Simulation summary

Task: estimate the MS2 result for monoclinic Sr2LaSbO6 (C2/m).
Answer: hole conductivity effective mass (directional harmonic mean) 1.570 m_0

Q: What does HLE16 give for cubic AgIn2AlF6 (Fm-3m)?
A: The hole conductivity effective mass (directional harmonic mean) is 3.221 m_0.

Task: estimate the WC result for Al5As3P2 (R3m).
Answer: hole conductivity effective mass (directional harmonic mean) 0.285 m_0

Task: estimate the PBEsol result for tetragonal GaAl2BN4 (I-4).
Answer: hole conductivity effective mass (directional harmonic mean) 0.612 m_0, isotropic shear modulus μ (Hill approximation) 144.0 GPa, Young's modulus (Voigt–Reuss–Hill average) 357.6 GPa, single-crystal elastic constant C11 357.6 GPa and single-crystal elastic constant C12 162.3 GPa

Task: estimate the LDA result for tetragonal MnZn3Te4 (P-42m).
Answer: hole conductivity effective mass (directional harmonic mean) 0.303 m_0 and maximum local spin moment 4.654 μB

Q: What does r2SCAN+D3(BJ) give for monoclinic Li2SiS3 (Cc) (remark: doubtful)?
A: The hole conductivity effective mass (directional harmonic mean) is 2.141 m_0.

Task: estimate the optB88-vdW result for trigonal Mg3Cd3Se5Te (P3m1).
Answer: hole conductivity effective mass (directional harmonic mean) 0.301 m_0

Q: What does TASK give for rhombohedral AlGa3Sb3P (R3m)?
A: The hole conductivity effective mass (directional harmonic mean) is 0.152 m_0.